Task: estimate the AMSET without the carriers' screening of phonons (r2SCAN's bands fitted to HSE06's, with spin-orbit coupling) result for ordered KTe0.5Se1.5 in #14.
Answer: Fröhlich scattering fraction for holes in the impurity-free crystal at 600 K 96 %, best-to-worst-axis S²σ ratio at 600 K from AMSET, at the hole concentration that maximises the best-axis S²σ 1.5, maximum p-type power factor along the best axis at 600 K from AMSET 0.2 μW/(cm K²), AMSET-predicted p-type electrical conductivity at a carrier density of 10¹⁹ cm⁻³ and T = 600 K 0.00 S/cm and hole drift mobility μ computed using AMSET at a carrier density of 10¹⁹ cm⁻³ and 600 K 0.0 cm2/V·s

Q: What does AMSET without the carriers' screening of phonons (r2SCAN's bands fitted to HSE06's, with spin-orbit coupling) give for Hf2N2S in Immm?
A: The Fröhlich scattering fraction for holes in the impurity-free crystal at 600 K is 99 %, the best-to-worst-axis S²σ ratio at 600 K from AMSET, at the hole concentration that maximises the best-axis S²σ is 155.0, the maximum p-type power factor along the best axis at 600 K from AMSET is 8.8 μW/(cm K²), the AMSET-predicted p-type electrical conductivity at a carrier density of 10¹⁹ cm⁻³ and T = 600 K is 26 S/cm and the hole drift mobility μ computed using AMSET at a carrier density of 10¹⁹ cm⁻³ and 600 K is 17 cm2/V·s.

Task: estimate the AMSET without the carriers' screening of phonons (r2SCAN's bands fitted to HSE06's, with spin-orbit coupling) result for Na2AuAs in #63.
Answer: Fröhlich scattering fraction for holes in the impurity-free crystal at 600 K 82 %, best-to-worst-axis S²σ ratio at 600 K from AMSET, at the hole concentration that maximises the best-axis S²σ 17.5, maximum p-type power factor along the best axis at 600 K from AMSET 44.2 μW/(cm K²), AMSET-predicted p-type electrical conductivity at a carrier density of 10¹⁹ cm⁻³ and T = 600 K 31 S/cm and hole drift mobility μ computed using AMSET at a carrier density of 10¹⁹ cm⁻³ and 600 K 19 cm2/V·s

Task: estimate the AMSET without the carriers' screening of phonons (r2SCAN's bands fitted to HSE06's, with spin-orbit coupling) result for Ca4Cu2O7 in P21/c.
Answer: Fröhlich scattering fraction for holes in the impurity-free crystal at 600 K 99 %, best-to-worst-axis S²σ ratio at 600 K from AMSET, at the hole concentration that maximises the best-axis S²σ 1.9, maximum p-type power factor along the best axis at 600 K from AMSET 2.2 μW/(cm K²), AMSET-predicted p-type electrical conductivity at a carrier density of 10¹⁹ cm⁻³ and T = 600 K 3 S/cm and hole drift mobility μ computed using AMSET at a carrier density of 10¹⁹ cm⁻³ and 600 K 2 cm2/V·s

Task: estimate the AMSET without the carriers' screening of phonons (r2SCAN's bands fitted to HSE06's, with spin-orbit coupling) result for gamma-In2Se3 in P61.
Answer: Fröhlich scattering fraction for holes in the impurity-free crystal at 600 K 97 %, best-to-worst-axis S²σ ratio at 600 K from AMSET, at the hole concentration that maximises the best-axis S²σ 1.5, maximum p-type power factor along the best axis at 600 K from AMSET 3.4 μW/(cm K²), AMSET-predicted p-type electrical conductivity at a carrier density of 10¹⁹ cm⁻³ and T = 600 K 3 S/cm and hole drift mobility μ computed using AMSET at a carrier density of 10¹⁹ cm⁻³ and 600 K 2 cm2/V·s

Task: estimate the AMSET without the carriers' screening of phonons (r2SCAN's bands fitted to HSE06's, with spin-orbit coupling) result for ordered ZnSe0.5S0.5 in #115.
Answer: Fröhlich scattering fraction for holes in the impurity-free crystal at 600 K 96 %, best-to-worst-axis S²σ ratio at 600 K from AMSET, at the hole concentration that maximises the best-axis S²σ 1.1, maximum p-type power factor along the best axis at 600 K from AMSET 12.4 μW/(cm K²), AMSET-predicted p-type electrical conductivity at a carrier density of 10¹⁹ cm⁻³ and T = 600 K 17 S/cm and hole drift mobility μ computed using AMSET at a carrier density of 10¹⁹ cm⁻³ and 600 K 10 cm2/V·s

Q: What does AMSET without the carriers' screening of phonons (r2SCAN's bands fitted to HSE06's, with spin-orbit coupling) give for KLiTe in #129?
A: The Fröhlich scattering fraction for holes in the impurity-free crystal at 600 K is 98 %, the best-to-worst-axis S²σ ratio at 600 K from AMSET, at the hole concentration that maximises the best-axis S²σ is 5.2, the maximum p-type power factor along the best axis at 600 K from AMSET is 3.2 μW/(cm K²), the AMSET-predicted p-type electrical conductivity at a carrier density of 10¹⁹ cm⁻³ and T = 600 K is 5 S/cm and the hole drift mobility μ computed using AMSET at a carrier density of 10¹⁹ cm⁻³ and 600 K is 3 cm2/V·s.

Q: What does AMSET without the carriers' screening of phonons (r2SCAN's bands fitted to HSE06's, with spin-orbit coupling) give for ordered Mg0.5Cd0.5Te0.5Se0.5 in #160?
A: The Fröhlich scattering fraction for holes in the impurity-free crystal at 600 K is 93 %, the best-to-worst-axis S²σ ratio at 600 K from AMSET, at the hole concentration that maximises the best-axis S²σ is 87.0, the maximum p-type power factor along the best axis at 600 K from AMSET is 8.7 μW/(cm K²), the AMSET-predicted p-type electrical conductivity at a carrier density of 10¹⁹ cm⁻³ and T = 600 K is 33 S/cm and the hole drift mobility μ computed using AMSET at a carrier density of 10¹⁹ cm⁻³ and 600 K is 20 cm2/V·s.